Q: What does detailed balance with unit sticking on optB88-vdW//rev-vdW-DF2 give for CH₃Br(ads) on Mo(111) (remark: the same calculation in rev-vdW-DF2 missed its lab check on binding energies)?
A: The log10 of the rate constant for desorption in s⁻¹ at 200 °C is 7.3, the log10 of the rate constant for desorption in s⁻¹ at 300 °C is 8.5 and the log10 of the rate constant for desorption in s⁻¹ at 400 °C is 9.4.

Q: What does detailed balance with unit sticking on rev-vdW-DF2 give for Al(CH₃)₃(ads) on Ru(10-11) (remark: this method missed its lab check on binding energies; some starts fell apart, so it may be short-lived)?
A: The log10 of the rate constant for desorption in s⁻¹ at 200 °C is -5.9, the log10 of the rate constant for desorption in s⁻¹ at 300 °C is -1.7 and the log10 of the rate constant for desorption in s⁻¹ at 400 °C is 1.2.

Task: estimate the detailed balance with unit sticking on rev-vdW-DF2 result for SiH₃F on tetragonal MoSi₂(112) with Si termination (remark: this method missed its lab check on binding energies).
Answer: log10 of the rate constant for desorption in s⁻¹ at 200 °C 12.2, log10 of the rate constant for desorption in s⁻¹ at 300 °C 12.6 and log10 of the rate constant for desorption in s⁻¹ at 400 °C 12.8

Q: What does detailed balance with unit sticking on rev-vdW-DF2 give for Rh(CH₂CHCH₂)₃(ads) on Rh(211) (remark: this method missed its lab check on binding energies; some starts fell apart, so it may be short-lived)?
A: The log10 of the rate constant for desorption in s⁻¹ at 200 °C is -28.5, the log10 of the rate constant for desorption in s⁻¹ at 300 °C is -20.4 and the log10 of the rate constant for desorption in s⁻¹ at 400 °C is -14.7.